Compound, Case, Theory, Remark, Log10 of the rate constant of the reaction from the adsorbed state in s⁻¹ (250 °C)
"dried amorphous SiO2, with strained, exposed Si and 1.4 free OH per nm²", "reaction PH2(tBu) → PH(tBu)* + H* (opening one of the surface's Si-O bonds; PH2(tBu) = (tert-butyl)phosphine), 1.45 nm² cell, gas at 10 Pa", transition-state theory on HSE06-D3(BJ)//r²SCAN+rVV10, r2SCAN+rVV10 missed its lab check on sticking probabilities; one patch of a glass that a learned potential made; the slab has a lower form; with estimated vibrations, 2.4
clean (110) facet of Mo, "reaction [C2H5O]* + Ru(EtCp)2 → EtCp* + [C2H5O]Ru(EtCp) (Ru(EtCp)2 = bis(ethylcyclopentadienyl)ruthenium) at a full inhibitor layer of ethanol (bound by EtOH → C2H5O* + ½ H2; 5.9 per nm²), less one molecule per cell,, in-plane cell area 1.54 nm², pressure of the gas 10 Pa", transition-state theory on rev-vdW-DF2//r²SCAN+rVV10, "not checked against measurements; a lower path may exist; from a constrained structure, not a true saddle; the reference layer relaxed to a lower form; with estimated vibrations", -27.8